HSE06 hybrid DFT run on Ba5SeS3Te (Cm) finished: formation energy referenced to the I4/m phases of Ba5Se4Te and Ba5S4Te = 2.602 meV atom⁻¹
r2SCAN meta-GGA run on Ba5Se2S2Te (Cm) finished: formation energy referenced to the I4/m phases of Ba5Se4Te and Ba5S4Te = 3.593 meV atom⁻¹